{"compound": "trigonal W3MoS6Se2", "space_group": "P3m1, no. 156", "system": "neutral antisite Mo on the W sublattice (site 1 of 3), supercell of 36 atoms", "method": "PBE+D3(BJ)", "mean radial displacement of the defect's first coordination shell (positive outward) [Å]": -0.001, "largest displacement magnitude among host-lattice atoms [Å]": 0.005}